DFT results

[rev-vdW-DF2//r2SCAN+rVV10] AlEt3 adsorbed on bare Si(100), with buckled dimers (p(2×2)), coverage 0.85 per nm², reacted: split into AlC4H10 (on Si) and C2H5 (on Si), 1 Al-C bond opened (remark: the same calculation in r2SCAN+rVV10 missed its lab check; counts from the monomer, though the vapour can be largely dimers; other products may be lower): energy change on reactive adsorption of the gas-phase molecule (negative if exothermic) = -3.01 eV
[PBEsol + transition-state theory with r2SCAN vibrations] Ti5Si3 (space group P6_3/mcm), 0.2 atomic percent excess silicon (remark: the same calculation in r2SCAN missed its lab check on diffusion in compounds; a lower path may exist): E_a of Si net-transport diffusivity (not tracer) at 300 °C, ⊥ c = 4.60 eV, common logarithm of the basal-plane net-transport diffusivity (not the tracer value) of silicon in cm²/s at 100 °C = -62.6, common logarithm of the basal-plane net-transport diffusivity (not the tracer value) of silicon in cm²/s at 300 °C = -41.0, common logarithm of the basal-plane net-transport diffusivity (not the tracer value) of silicon in cm²/s at 400 °C = -34.9
[transition-state theory on r2SCAN+rVV10] Hf2Si2O5N2 glass, reaction Hf-O + H2O → Hf-OH + H-O of one molecule with one Hf-O bond, for a single Hf–O bond of 2.11 Å chosen as representative, the attacked Hf having 4 O and 2 N nearest neighbours and the leaving O having 1 Si and 2 Hf, at 97° and 100° to the bond (remark: not checked against measurements; a learned potential made the glass; other bonds change too; includes the molecule's move from another atom, where it may react more easily; rough, as the saddle's unstable mode wasn't resolved; the attacked bond doesn't fully break; a higher saddle may lie on the way; no tunnelling or back reaction): log10 of the attempt frequency in s⁻¹ at 25 °C, including the zero-point energy factor = 13.0, log10 of the attempt frequency in s⁻¹ at 400 °C, including the zero-point energy factor = 12.8, log10 of the attempt frequency in s⁻¹ at 900 °C, including the zero-point energy factor = 12.7
[scalar-relativistic r2SCAN] free pair of neutral nitrogen and sodium atoms, pair potential normalized to the Coulomb repulsion of the bare nuclei, lowest electronic state obtained (remark: not checked against measurements): screening function at r = 1.3 Å = 0.00811, screening function at r = 1.4 Å = 0.00579, screening function at r = 1.5 Å = 0.00342, screening function at r = 1.6 Å = 0.00168, screening function at r = 1.8 Å = -0.000366, screening function at r = 2 Å = -0.00158
[transition-state theory on r2SCAN+rVV10] clean Mo(110) surface, MoO2Cl2 adsorbed on a full inhibitor layer of benzenethiol (bound by PhSH → C6H5* + S* + ½ H2; 2.0 per nm²), surface cell area 1.54 nm², p = 10 Pa (remark: not checked against measurements; with estimated vibrations): log10 of the equilibrium fractional coverage of the molecular (non-dissociated) precursor state at 400 °C, ignoring its reactions = 0.0
[RPBE + harmonic transition-state theory on rescaled r2SCAN geometries and vibrations] RuAl (space group Pm-3m), P_{i} diffusion, exposed to PH3 and H2 at 1 bar each, extrapolated from infinite dilution, ignoring compound formation (remark: not checked against measurements): base-10 logarithm of the permeability in atoms per meter per second at 100 °C = -18.9, base-10 logarithm of the permeability in atoms per meter per second at 400 °C = -0.3, base-10 logarithm of the permeability in atoms per meter per second at 800 °C = 8.5
[rev-vdW-DF2 on r2SCAN+rVV10 geometries] HfSiO4 glass, reaction Si-O + H2 → Si-H + H-O of one molecule with one Si-O bond, mean from a sample of 3 typical bonds (remark: barely checked against measurements; a learned potential made the glass; probably about 0.2 eV too low, to judge by coupled cluster on molecules; the search is unsure in glasses with a metal; at some sites the attacked bond doesn't fully break; at some sites a higher saddle may lie on the way): E_TS (vs. free gas + empty glass) = 2.51 eV, E_TS − E(lowest state of the molecule beside the bond) = 2.55 eV
[DFT-HSE06] Sc3Ni2Si3 (space group Cmcm), r²SCAN geometry, a < b < c setting: mean Fermi velocity v_F = 5.06 ×10⁵ m/s